{"compound": "Pm-3n W(110) on I-42d AgAlTe2(110)", "method": "r²SCAN+rVV10 with HSE06 band edges", "remark": "this method failed a lab check: a barrier's change between two metals on one substrate", "Ec − EF at the interface [eV]": 1.26, "EF − Ev at the interface [eV]": 0.70}
{"compound": "a-HfSiO4 with a crystalline Ti3MoC4 metal gate, with 7 O/nm² at the interface", "method": "r²SCAN with HSE06 band edges", "remark": "a learned potential made the glass; doubtful", "EF − Ev at the interface [eV]": 4.44}
{"compound": "F-43m CdTe(100) on P21/c HfO2(11-1)", "method": "r²SCAN+rVV10 with HSE06 band edges", "valence band offset (film relative to the substrate) [eV]": 3.11, "conduction band offset (film relative to the substrate) [eV]": -1.26}
{"compound": "KxAg1−xTaO3 (x = 0.5)/lead metastannate heterojunction grown on K0.5Ag0.5TaO3(001)", "method": "a dielectric-dependent hybrid+SOC", "remark": "this method failed a lab check: barrier for electrons", "conduction band offset (second layer relative to the first layer) [eV]": -0.025}
{"compound": "AgNbO3/BaTiO3 on GdScO3(001)", "method": "a dielectric-dependent hybrid+SOC", "remark": "this method failed a lab check: barrier for electrons", "conduction band offset (second layer relative to the first layer) [eV]": 0.370}
{"compound": "a-SiO2 with a RhRu metal gate", "method": "DFT-r2SCAN", "remark": "a learned potential made the glass", "effective work function [eV]": 4.322, "vacuum work function of the separated metal slab [eV]": 4.639, "W_sep (unrelaxed) [J/m²]": 0.575}
{"compound": "amorphous Si0.6Zr0.4O2 on GaAs", "method": "dielectric-dependent PBE0", "remark": "a learned potential made the glass; this method failed its lab check", "calculated band gap of the dielectric [eV]": 7.751}
{"compound": "monolayer PdSe2 on Bi(01-12)", "method": "r²SCAN+rVV10", "Wad (unrelaxed) [J/m²]": 0.388, "contact work function [eV]": 4.068, "E_vac(with sheet) − E_vac(without sheet) [eV]": 0.374}